{"compound": "(2×2)-O/Ru(0001) (0.25 ML, hcp hollow)", "system": "surface Ru atom (bonded to 9 Ru, and to Cl of the adsorbate; 1.2 Å below the adsorbate-free surface's top heavy atom; one of 3 alike) beside reacted SiMeCl3 (split into CH3ClSi (on O and Ru) and 2 × Cl (on Ru)), 0.99 nm⁻² coverage", "method": "RPBE ΔSCF on r²SCAN+rVV10 geometries", "remark": "its lab check passed, but had no case like this; other products may be lower", "E_B(Ru 3d5/2) (E_F = 0, calibrated to one experimental line) [eV]": 279.70, "binding energy offset of the ruthenium 3d5/2 photoemission peak from the substrate's own peak [eV]": -0.29}